- Fe5Co6Al in Immm, (100) surface: RPBE E$_{vac}$ − E$_{F}$ 4.66 eV